compound & system & method & remark & result \\
\hline
the reaction CH2CHCH* → CHCHCH* + H* on Al/Ni-terminated NiAl(110) & - & optB88-vdW//rev-vdW-DF2 & not checked against measurements & reaction energy relative to isolated adsorbed species, without coadsorbate interactions 0.07 eV \\
Cu(100) with 1.0 I per nm² on its terrace & etch step *CuI + *I → CuI2(g) (the Cu is an adatom, and takes I from the terrace), 1.01 nm² cell & rev-vdW-DF2//r2SCAN+rVV10 & not checked against measurements & ΔE$_{rxn}$ (to adsorbed products) 0.07 eV \\
bond scission step CF3C(O)CHC(CF3)O* → CF$_3$C(O)CC(CF$_3$)O* + H* on Ru(0001) & hfac: hexafluoroacetylacetonate & optB88-vdW//rev-vdW-DF2 & not checked against measurements & reaction energy relative to isolated adsorbed species, without coadsorbate interactions 0.11 eV \\
the reaction AlH(CH3)2Cl* → AlH(CH3)2* + Cl* on Al/Co-terminated CoAl(110) & - & rev-vdW-DF2 & this method puts whole depositions too far uphill & reaction energy relative to isolated adsorbed species, without coadsorbate interactions -0.55 eV \\
reaction CCCC* → 2 C2* on Al-terminated θ-CuAl2(001) & - & RPBE//rev-vdW-DF2 & not checked against measurements & reaction energy relative to isolated adsorbed species, without coadsorbate interactions 0.22 eV \\
Cl-terminated Si$_{0.5}$Ge$_{0.5}$(100)-(2×1) with one Cl per dimer atom & etch step (*Si)2SiCl2 → the surface without it + SiCl2(g) (SiCl2 leaving; once the site has reacted with 1 Cl2), central Si, starting bonds to Cl/Cl/Si/Si = 2.04/2.06/2.33/2.33 Å, dissociation of the 2.33 Å bond, 1.22 nm² per cell & RPBE//r2SCAN+rVV10 & r2SCAN+rVV10 missed its lab check on desorption; includes the strain of a crowded layer; one random arrangement of the alloy & reaction energy for infinitely separated products 0.16 eV \\
surface step Ir(CH$_2$CHCH$_2$)$_3$* + O* → Ir(CH$_2$CHCH$_2$)$_2$(CH$_2$CCH$_2$)* + OH* on the (211) face of iridium & - & optB88-vdW//rev-vdW-DF2 & this method puts whole depositions too far uphill & reaction energy relative to isolated adsorbed species, without coadsorbate interactions -0.55 eV \\
Ta (110), bare & reaction HfCl4 → HfCl2* + Cl* + Cl* (in which further bonds part too), 1.23 nm² supercell & RPBE//r2SCAN+rVV10 & not checked against measurements; other bonds change too & reaction energy from the separated reactants to the adsorbed products, with the surface annealed -1.41 eV \\